First-principles data

Within r²SCAN ΔSCF on r²SCAN+rVV10 geometries, an N atom (in C6H17HfN2O; bonded to 2 C and Hf; accepting an H bond from O; one of 2 alike) of the adsorbed product of the step O-Hf(NEtMe)3* + H2O → O-Hf(NEtMe)2(OH)* + HNEtMe (earlier: Hf(NEtMe)4 binds at O-H and loses NEtMe as HNEtMe) on hydroxylated hexagonal La2O3(0001), with 10.0 OH per nm² (coverage 0.83 per nm²) (remark: not checked against measurements; one of several forms of this termination; the surface is metastable, as it has a lower form; the product may have lower forms) is found to have a N 1s BE shift due to initial-state effects, relative to N coordinated by 2 C and Hf in gas-phase TEMAH of -1.12 eV.